HSEsol gives the Ni_Rh defect in Ga3Rh2Sr2 (C2/m, no. 12) (site fraction 1/8) (remark: doubtful: the cells may differ in a second way, such as a distortion that only some of them made, so their differences needn't come from the stated change) a density of states within about 0.4 eV of the Fermi level of 0.321 states/eV per atom.

PBEsol predicts that the Zr_W defect (site 5 of 6) in MoW12Ta3 (C2/m, no. 12) (site fraction 1/36) has a density of states within about 0.4 eV of the Fermi level of 0.433 states/eV per atom.

optB86b-vdW gives LaZnAl (P4/nmm) a density of states within about 0.4 eV of the Fermi level of 0.822 states/eV per atom.

PBEsol predicts that the Ga_Co defect in cubic Laves phase Co2Ti (25% Ga-doped) (remark: doubtful: the average over energy may be far from the value at the Fermi level itself, and can even change the other way) has a density of states within about 0.4 eV of the Fermi level of 1.270 states/eV per atom.

HSE06 gives a neutral P vacancy (7-fold site) in MgAuP (P3m1) (24-atom cell) (remark: doubtful) a density of states within about 0.4 eV of the Fermi level of 0.176 states/eV per atom.

r2SCAN predicts that P substituting for As (site 3 of 4) in CoPdAs6 (C2/m) (1 in 24) has a density of states within about 0.4 eV of the Fermi level of 0.382 states/eV per atom.

r²SCAN+SOC gives Nb2TiSiGe5 (C2, no. 5) a density of states within about 0.4 eV of the Fermi level of 0.297 states/eV per atom and an energy of mixing from TiNb2Ge6 and TiNb2Si6 in the C222 structure of 11.44 meV/atom.

PBEsol predicts that the Cu_Fe defect in Pd3Fe (P63/mmc, no. 194) (site fraction 1/6) has a density of states within about 0.4 eV of the Fermi level of 0.914 states/eV per atom, a spin polarisation near the Fermi level of -34.50 %, a net spin moment of the cell of 21.51 μB and a largest spin moment on one atom of 3.288 μB.

HISS gives Zn substituting for Cu (site 1 of 2) in Cu3SbS4 (Pmn21) (1 in 12) a density of states within about 0.4 eV of the Fermi level of 0.140 states/eV per atom.

r²SCAN+D3(BJ) predicts that the Cl_S defect (next to 1 Hf and 2 Ta) in Pt2Ta2HfS10 (P-1, no. 2) (site fraction 1/20) has a density of states within about 0.4 eV of the Fermi level of 0.316 states/eV per atom.

HSE03 gives the S_Se defect (site 2 of 4) in VMo3Se8 (Pmm2, no. 25) (3.12% S-doped) a density of states within about 0.4 eV of the Fermi level of 0.269 states/eV per atom.

HSE06 gives Cu2PSe4 (I-42m, no. 121) a density of states within about 0.4 eV of the Fermi level of 0.567 states/eV per atom.

r2SCAN gives the W_Nb defect in NbTi2Zr2N5 (R-3m, no. 166) (site fraction 1/4) a density of states within about 0.4 eV of the Fermi level of 0.399 states/eV per atom.

TM gives In substituting for Sc (5-fold site) in Sc5Te3 (P-31m) (1 in 30) a density of states within about 0.4 eV of the Fermi level of 0.848 states/eV per atom.

r²SCAN+SOC gives the Sb_Se defect (next to 3 Zr) in PtZrSe2Te2 (P3m1, no. 156) (site fraction 1/8) a density of states within about 0.4 eV of the Fermi level of 0.213 states/eV per atom.

WC gives B2 VRu (Pm-3m) a density of states within about 0.4 eV of the Fermi level of 1.703 states/eV per atom.

r2SCAN gives the Ti_Y defect (15-fold site) in Y5Si3 (P63/mcm, no. 193) (site fraction 1/20) a density of states within about 0.4 eV of the Fermi level of 0.600 states/eV per atom.

SOGGA predicts that Al2CuY (C2/m, no. 12) has a density of states within about 0.4 eV of the Fermi level of 0.532 states/eV per atom.

LDA predicts that the neutral Al_Cu defect in AlZnCu2Te4 (I-42m, no. 121) (simulation box of 32 atoms) has a density of states within about 0.4 eV of the Fermi level of 0.301 states/eV per atom.

PBEsol+SOC predicts that the neutral Vac_Ni defect in ZnNi4U (F-43m, no. 216) (simulation box of 24 atoms) has a density of states within about 0.4 eV of the Fermi level of 1.242 states/eV per atom.

HSE06 gives the neutral Ti_Ir defect in IrMoTiZr (F-43m, no. 216) (simulation box of 32 atoms) a density of states within about 0.4 eV of the Fermi level of 0.476 states/eV per atom.

HSE06+D3(BJ) predicts that the As_Se defect (site 2 of 2) in W4TaS8Se2 (P1, no. 1) (site fraction 1/4) (remark: doubtful: the average over energy may be far from the value at the Fermi level itself, and can even change the other way) has a density of states within about 0.4 eV of the Fermi level of 0.218 states/eV per atom.

r²SCAN+rVV10 predicts that Sb substituting for In in AuIn2 (Fm-3m) (1 in 16) has a density of states within about 0.4 eV of the Fermi level of 0.315 states/eV per atom.

r2SCAN predicts that ordered SnS1.5Te0.5 (P1, no. 1) has a density of states within about 0.4 eV of the Fermi level of 0.148 states/eV per atom.